ZrPtGe (F-43m), silver-on-platinum substitution, on 1 of 8 sublattice sites; HSE06 hybrid DFT (remark: doubtful); net spin moment of the cell 0.247 μB; largest spin moment on one atom 0.010 μB
SrMg2N2 (P-3m1), sulfur-on-nitrogen substitution, on 1 of 12 sublattice sites; AM05 (remark: doubtful); net spin moment of the cell 0.188 μB; largest spin moment on one atom 0.009 μB
ordered Hf0.5Zr0.5O2 (I41/a), yttrium-on-zirconium substitution, on 1 of 4 sublattice sites; GGA-PBEsol (remark: doubtful); net spin moment of the cell 0.339 μB; largest spin moment on one atom 0.048 μB
Ba2CaMoO6 (I4/m), neutral barium vacancy, 30-atom supercell; r2SCAN meta-GGA; net spin moment of the cell 2 μB; largest spin moment on one atom 0.622 μB
BeCdHgSe3 (P3m1), gold-on-mercury substitution, on 1 of 4 sublattice sites; DFT-LDA (remark: doubtful: the moment doesn't fit the electron count, so bands are partly filled on this k-mesh); net spin moment of the cell 0.550 μB; largest spin moment on one atom 0.095 μB
perovskite LaScO3, neutral scandium vacancy, 40-atom supercell; GGA-PBEsol; net spin moment of the cell 3 μB; largest spin moment on one atom 0.246 μB
ordered Hf0.75Zr0.25O2 (I-42m), neutral interstitial hydrogen, 24-atom supercell; GGA-PBE (remark: doubtful); net spin moment of the cell 0.235 μB; largest spin moment on one atom 0.042 μB
ordered GaSe0.5S0.5 (P-6m2), phosphorus-on-sulfur substitution, on 1 of 8 sublattice sites; rev-vdW-DF2 (remark: doubtful: the moment doesn't fit the electron count, so bands are partly filled on this k-mesh); net spin moment of the cell 0.556 μB; largest spin moment on one atom 0.059 μB
AlB2N3 (Cmc21), neutral interstitial nitrogen, 48-atom supercell; r2SCAN meta-GGA; net spin moment of the cell 1 μB; largest spin moment on one atom 0.498 μB
Ge4S2SeTe (Pm), neutral germanium vacancy (site 1 of 4), 32-atom supercell; r²SCAN+rVV10 (remark: doubtful: the moment doesn't fit the electron count, so bands are partly filled on this k-mesh); net spin moment of the cell 1.091 μB; largest spin moment on one atom 0.219 μB
In4Al2P3Sb3 (P3m1), neutral antimony vacancy (next to 3 Al and 1 In), 36-atom supercell; GGA-PBEsol (remark: doubtful: the moment doesn't fit the electron count, so bands are partly filled on this k-mesh); net spin moment of the cell 0.555 μB; largest spin moment on one atom 0.037 μB
Mg2ZnO3 (P-3m1), copper-on-zinc substitution, on 1 of 6 sublattice sites; r2SCAN meta-GGA; net spin moment of the cell 1 μB; largest spin moment on one atom 0.676 μB